Calculated properties

Calculations on gaseous HfCp2H (name: bis(cyclopentadienyl)hydridohafnium) with ωB97X-D3(BJ) yield a minimum Hf–C distance between central atom and ligand of 2.445 Å, a largest Hf–C separation between centre and ligand of 2.505 Å, a central atom–ligand distance d(Hf–H) of 1.895 Å, a Cp(centroid)–Hf–Cp(centroid) angle of 142 degrees and a ∠Cp–Hf–H of 109 degrees. With HSE06 on r2SCAN geometries, we obtain for an In atom (bonded to 6 O; 3.78 Å from the defect) at interstitial H (charge -1; as H on metal; nearest metals In at 2.0 Å, In at 2.0 Å, In at 2.8 Å, In at 2.9 Å and In at 3.0 Å) in amorphous oxide with a metal composition of In:Ga:Zn = 3:1:1 (remark: such values missed their lab check, which had only other elements; a learned potential made the glass; usually not the lowest form at this charge; includes a lasting rearrangement of the glass) a ¹¹⁵In nuclear quadrupole coupling constant (C_Q) of 206 MHz. With r2SCAN+rVV10, we obtain for the reaction O-H* + HfCp2Me2 → O-Hf(C5H5)2Me* + CH4 (HfCp2Me2 = bis(cyclopentadienyl)dimethylhafnium) on W native oxide, modeled as a-WO₃ with 4.1 OH/nm² (surface cell area 1.46 nm²) (remark: not checked against measurements; one patch of a glass that a learned potential made) a ΔE, separated reactants → adsorbed products of -3.12 eV, an overall energy change of reaction from isolated reactants to isolated products of -2.88 eV and a desorption energy E_des of the gas-phase product of 0.24 eV. Calculations on iPrOH adsorbed on Ir(111), with a quarter layer of O in fcc hollows (2×2) (coverage 0.98 per nm², intact) with vdW-DF2 yield a shortest O-Ir bond length between adsorbate and surface of 2.33 Å. Calculations on Cl segregant at the N-terminated Mo(110)/WC-type TaN(0001) coincidence interface (one impurity atom per 1.05 nm², near-coincidence match of 15:14 surface cells, in-plane rotation 0.4°, misfit accommodated by straining TaN 1.4% and -0.7%) with r²SCAN (remark: not checked against measurements; an idealized interface, with no sites tried inside the TaN; the fracture surfaces are metastable; the host has moments that may be an artifact) yield a fracture-surface segregation energy of a solute from a substitutional site in bulk Mo to the TaN fracture surface, negative if bound of -6.88 eV. With ωB97X-D3(BJ), we obtain for the transition state of the gas-phase reaction CoCp(CO) + SiH3OH → CoH(OSiH3)Cp(CO) (triplet path; second reactant: a molecular model of a lone silanol, in its smallest model; surface modeled: silica) a H···O separation in the bond undergoing cleavage of 1.58 Å, a bond order (Mayer) of the H–O bond undergoing cleavage of 0.14, a Co-H distance (forming bond) of 1.47 Å, a Mayer bond order of the forming Co-H bond of 0.67, a Co-O distance (forming bond) of 1.94 Å and a Mayer bond order of the forming Co-O bond of 0.63. With optB88-vdW//rev-vdW-DF2, we obtain for the reaction iPr-dad* → CH3CH(CH3)NCHCHNC(CH3)CH3* + H* on Al/Co-terminated CoAl(110) (iPr-dad: 1,4-diisopropyl-1,4-diazabutadiene) (remark: not checked against measurements) a reaction energy relative to isolated adsorbed species, without coadsorbate interactions of -0.04 eV. Calculations on a rutile (100) TiO₂/GeO₂ SL (P2/m phase, 7/1 stacking of cation planes, no applied stress, in the undistorted rutile frame) with PBEsol on r2SCAN+rVV10 geometries (remark: this method missed its lab check) yield an ion-clamped dielectric constant in the a direction of 6.84, an optical dielectric constant along the b axis of 6.90 and an optical dielectric constant along the c axis of 8.35. With HISS, we obtain for Pd_Hf in monoclinic hafnium(IV) oxide (space group P2₁/c) (N↑ − N↓ equivalent to 0 μB at q = 0 and 1 μB at q = -1) (remark: this method missed its lab check) a (-/0) level relative to the valence band maximum of 2.66 eV and a (-/0) level's depth below the conduction band minimum of 3.92 eV. Calculations on a Zn atom (bonded to 4 O at 1.92 to 2.14 Å) in amorphous In-Ga-Zn oxide (In:Ga:Zn = 2:1:3) (defect-free, quenched sample 1) with r2SCAN with semicore states (remark: such values missed their lab check; a learned potential made the glass) yield a ⁶⁷Zn C_Q of 24.6 MHz. Calculations on thermal ALD of NiSi on Ni/Si-terminated NiSi(111) from NiCp2, then SiH4, then H2 (doses: 10 Pa for 2 s then 100 Pa for 10 s then 100 Pa for 10 s, with 5 s purges) with a mean-field microkinetic model on rev-vdW-DF2 (worse than guessing on published processes) (remark: this model missed its lab check; the model has no sink for the precursor's carbon, so any that stays limits growth; no growth of NiSi, with solid SiC favoured; that may be false, as this functional puts deposition too far uphill) yield a net Ni deposition per ALD cycle at 300 °C of 0.00 atoms/nm², a net Si deposition per ALD cycle at 300 °C of 0.00 atoms/nm², a net Ni deposition per ALD cycle at 400 °C of 0.036 atoms/nm² and a net Si deposition per ALD cycle at 400 °C of 0.072 atoms/nm². With ωB97M-V//ωB97X-D3(BJ), we obtain for the gas-phase dissociation BH(NEtMe)⁻ → B(NEtMe) + H⁻ (remark: not checked against measurements; the ion is at best metastable) a 0 K dissociation energy of 2.07 eV. With scalar-relativistic LDA, we obtain for a pair of neutral Tc and Sb atoms in vacuum (head-on impact, CM-frame energies, lowest electronic state obtained) (remark: not checked against measurements) a r_min(E = 1 eV) of 1.880 Å, a r_min(E = 3 eV) of 1.821 Å, a r_min(E = 10 eV) of 1.683 Å, a r_min(E = 30 eV) of 1.484 Å, a r_min(E = 100 eV) of 1.210 Å and a r_min(E = 300 eV) of 0.953 Å. Calculations on the reaction OH* + aniline → NHPh* + H2O on Cu₂O(100) with bridging OH at an areal density of 5.6/nm², standing in for copper's native oxide (1.43 nm² supercell, gas pressure 10 Pa) with transition-state theory on HSE06-D3(BJ)//r2SCAN+rVV10 (remark: r2SCAN+rVV10 missed its lab check on sticking probabilities) yield a log10(net TOF / s⁻¹) at 150 °C, without competing reactions of 1.0, a log10(net TOF / s⁻¹) at 250 °C, without competing reactions of 0.6, a log10(net TOF / s⁻¹) at 350 °C, without competing reactions of 0.4 and a log10(net TOF / s⁻¹) at 450 °C, without competing reactions of 0.2. Calculations on Al_Si in hafnon (hafnium(IV) silicate) (charge -1, D2d symmetry, local vibrational mode: the only one, 2-fold degenerate, in a phonon gap) with HSE06 at r2SCAN's lattice (remark: its lab check passed, but had no case like this) yield a harmonic vibrational frequency of 823 cm-1. With transition-state theory on HSE06-D3(BJ)//r2SCAN+rVV10, we obtain for PCl3 adsorbed on methylated amorphous SiO2 (a model of SiOCH), with 2.8 Si-CH3 and 1.4 OH per nm² (1.45 nm² cell) (remark: not checked against measurements; one patch of a glass that a learned potential made; the slab may have a lower form) an activation energy for molecular desorption from the Arrhenius equation at 250 °C of 0.54 eV, a decadic logarithm of the molecular desorption rate constant in s⁻¹ at 150 °C of 9.6, a decadic logarithm of the molecular desorption rate constant in s⁻¹ at 250 °C of 10.9, a decadic logarithm of the molecular desorption rate constant in s⁻¹ at 350 °C of 11.7 and a decadic logarithm of the molecular desorption rate constant in s⁻¹ at 450 °C of 12.3.